{"compound": "GaAlAs2 (P-4m2) with Cd on 3.12% of the Al sites (3.4×10²⁰ cm⁻³)", "system": "ordered alloy, periodic array of neutral dopants, at the undoped r2SCAN lattice, no spin-orbit coupling", "method": "TASK on r²SCAN geometries", "remark": "not checked against measurements", "number of free holes per dopant": 1}
{"compound": "2H-MoSe2 (P63/mmc) substitutionally doped with vanadium to 6.7×10²⁰ cm⁻³ (4.17% of the molybdenum sites)", "system": "bulk layered host at its undoped r2SCAN+rVV10 lattice constants, regularly spaced neutral dopants, without spin-orbit effects", "method": "LAK on r²SCAN+rVV10 geometries", "remark": "not checked against measurements", "number of free holes per dopant": 1}
{"compound": "2H-MoTe2 (P63/mmc) substitutionally doped with antimony to 5.4×10²⁰ cm⁻³ (2.08% of the tellurium sites)", "system": "bulk layered host at its undoped r2SCAN+rVV10 lattice constants, regularly spaced neutral dopants, without spin-orbit effects", "method": "r²SCAN on r²SCAN+rVV10 geometries", "remark": "not checked against measurements", "number of free holes per dopant": 1}
{"compound": "AlSb (space group F-43m) doped with 5.4×10²⁰ cm⁻³ Mg occupying 3.12% of the Al sublattice", "system": "regular array of uncharged dopant atoms, r2SCAN+rVV10-optimized cell of the undoped host, spin-orbit effects omitted", "method": "r²SCAN", "remark": "not checked against measurements", "number of free holes per dopant": 1}
{"compound": "CdTe (space group F-43m) doped with 9.0×10²⁰ cm⁻³ Sb occupying 6.25% of the Te sublattice", "system": "regular array of uncharged dopant atoms, r2SCAN+rVV10-optimized cell of the undoped host, spin-orbit effects omitted", "method": "TASK on r²SCAN geometries", "remark": "not checked against measurements", "number of free holes per dopant": 1}